Computed values

[HSE06 on r2SCAN geometries] a-InGaZnO₄, O atom (bonded to 2 Ga and 1 Zn; 3.92 Å from the defect) at an O vacancy (charge +2; the missing O was bonded to 2 In and 1 Ga; nearest metals In at 2.3 Å, Ga at 2.9 Å, In at 3.0 Å, Ga at 3.7 Å and Ga at 3.8 Å) (remark: such values missed their lab check; a learned potential made the glass): ¹⁷O C_Q = 5.74 MHz